Computed values

r2SCAN+U gives O8 Si2 Sr3 V1 (P-3m1) an average Bader volume per Sr atom of 16.3 Å³, an average Bader volume per V atom of 9.5 Å³, an average Bader volume per Si atom of 2.7 Å³ and an average Bader volume per O atom of 14.6 Å³.
r2SCAN meta-GGA predicts that S3 Se1 Si2 Y6 (C2/m) has an average partial charge on yttrium by Bader partitioning of 1.76 e, an average partial charge on silicon by Bader partitioning of -2.12 e, an average partial charge on selenium by Bader partitioning of -1.52 e and an average partial charge on sulfur by Bader partitioning of -1.59 e.